DFT (r2SCAN) run on copper zinc oxide (Cu2ZnO2) [P21] finished: volume = 12.1 Å³ per atom
r2SCANh run on MgAl6P4Te4 [F-43m] finished: net moment = 0.00 μB per atom
hybrid DFT (HSE06) run on molybdenite (MoS2) [P63/mmc] finished: computed band gap = 1.47 eV
DFT (r2SCAN) run on Lu2Co15Ru2 intermetallic [Cm] finished: largest atomic moment = 1.99 μB, magnetisation = 1.35 T, size of the spin polarisation at Fermi level = 55 %, lead of parallel spins over the best other order = 62 meV per magnetic atom
hybrid DFT (HSE06) run on CaMnNbN3 [Cc] finished: computed least direct gap = 2.98 eV
r2SCAN+rVV10 run on molybdenum nickel arsenide (MoNi3As3) [Cm] finished: net moment = 0.00 μB per atom
DFT (r2SCAN) run on iron cobalt aluminum silicide (Fe8Co2Al9Si) [P4/m] finished: volume = 12.1 Å³ per atom
r2SCAN+U run on nickel niobium oxide (Ni3NbO6) [R-3] finished: density = 5.94 g/cm³, energy above competing phases = 47 meV/atom
hybrid DFT (HSE06) run on magnesium zinc oxide (Mg2ZnO3) [Cmc21] finished: computed least direct gap = 4.31 eV
DFT (r2SCAN) run on copper oxide (Cu3O4) [P21/c], (110) face finished: surface energy = 1.04 J/m²
r2SCAN+DMFT at 600 K with a fixed double counting run on MoMn3C [P4/mmm], double counting: fixed, bands: r2scan, kelvin: 600 finished: magnetic ions' share of the states at the poorer edge of the gap by DMFT, taken as 0 if there is no gap or a wide band sets it = 0.00 %
HSE06+D3 run on NiTe7O15 [P1] finished: energy of formation = -0.95 eV per atom